DFT results

C (Fd-3m), As on C's site next to Ge on C's site by r²SCAN -> relative energy of the most stable configuration found at 2.52 Å separation (q = +1, closest pair set to zero) -2.16 eV, relative energy of the most stable configuration found at 2.95 Å separation (q = +1, closest pair set to zero) -2.38 eV, relative energy of the most stable configuration found at 3.56 Å separation (q = +1, closest pair set to zero) -2.14 eV